When Ge2 K2 Na4 O7 (P21) is calculated with r²SCAN, the E_above_hull is 2 meV atom⁻¹, the cohesion energy is 4.14 eV per atom and the mass density is 3.13 g/cm3.